First-principles data

We ran r2SCAN meta-GGA on SrCuSi (P63/mmc) and found that its lattice constant a is 4.083 Å, its lattice constant c is 9.407 Å, its density is 4.383 g/cm³ and its mean distance to the nearest neighbour is 2.682 Å.
When triclinic KGaGeBrCl5 (P1, No. 1) is calculated with DFT (PBEsol), the elastic Debye temperature is 156.5 K.